Compound  Symmetry  Functional  Result
O8Te3Zr  #206  r²SCAN  zirconium electric field gradient (Vzz) -0.194 ×10²¹ V/m²; EFG asymmetry parameter η at the Zr site 0.00; absolute value of the nuclear quadrupole coupling constant of zirconium 0.825 MHz; highest-frequency Zr NQR line 0.248 MHz; tellurium electric field gradient (Vzz) -51.0 ×10²¹ V/m²; EFG asymmetry parameter η at the Te site 0.54
CsO6SbTe  #74  r²SCAN  cesium electric field gradient (Vzz) -0.19 ×10²¹ V/m²; EFG asymmetry parameter η at the Cs site 0.35; absolute value of the nuclear quadrupole coupling constant of cesium 0.016 MHz; highest-frequency Cs NQR line 0.003 MHz; antimony electric field gradient (Vzz) -9.07 ×10²¹ V/m²; EFG asymmetry parameter η at the Sb site 0.36
AlTiZnZr  #99  r²SCAN  zirconium electric field gradient (Vzz) 2.50 ×10²¹ V/m²; EFG asymmetry parameter η at the Zr site 0.00; absolute value of the nuclear quadrupole coupling constant of zirconium 10.7 MHz; highest-frequency Zr NQR line 3.20 MHz; titanium electric field gradient (Vzz) 1.38 ×10²¹ V/m²; EFG asymmetry parameter η at the Ti site 0.00
MnBr2·2H2O  C2/m  r²SCAN+U+rVV10  bromine electric field gradient (Vzz) -8.13 ×10²¹ V/m²; EFG asymmetry parameter η at the Br site 0.88; absolute value of the nuclear quadrupole coupling constant of bromine 60.7 MHz; highest-frequency Br NQR line 34.0 MHz
GaI3InNa  #11  r²SCAN+rVV10  sodium electric field gradient (Vzz) -0.182 ×10²¹ V/m²; EFG asymmetry parameter η at the Na site 0.39; absolute value of the nuclear quadrupole coupling constant of sodium 0.458 MHz; highest-frequency Na NQR line 0.235 MHz; indium electric field gradient (Vzz) -4.35 ×10²¹ V/m²; EFG asymmetry parameter η at the In site 0.77
I6In2MnPb  #146  r²SCAN+U+rVV10  lead electric field gradient (Vzz) 2.44 ×10²¹ V/m²; EFG asymmetry parameter η at the Pb site 0.04; manganese electric field gradient (Vzz) 0.22 ×10²¹ V/m²; EFG asymmetry parameter η at the Mn site 0.00; absolute value of the nuclear quadrupole coupling constant of manganese 1.74 MHz; highest-frequency Mn NQR line 0.521 MHz
ClGdH2  #166  r²SCAN+rVV10  gadolinium electric field gradient (Vzz) 8.10 ×10²¹ V/m²; EFG asymmetry parameter η at the Gd site 0.01; absolute value of the nuclear quadrupole coupling constant of gadolinium 249 MHz; highest-frequency Gd NQR line 124 MHz; chlorine electric field gradient (Vzz) -0.122 ×10²¹ V/m²; EFG asymmetry parameter η at the Cl site 0.02
HInTh  #63  r²SCAN  thorium electric field gradient (Vzz) 1.54 ×10²¹ V/m²; EFG asymmetry parameter η at the Th site 0.62; absolute value of the nuclear quadrupole coupling constant of thorium 116 MHz; highest-frequency Th NQR line 32.7 MHz; indium electric field gradient (Vzz) -3.85 ×10²¹ V/m²; EFG asymmetry parameter η at the In site 0.25